Within DFT-PBEsol, In in I4/mmm (+2% uniaxial strain along [001], other dimensions held) is found to have an ab-plane ρ × λ of 7.683 10⁻¹⁶ Ω m² and a product of resistivity and electron mean free path along the c direction of 7.197 10⁻¹⁶ Ω m².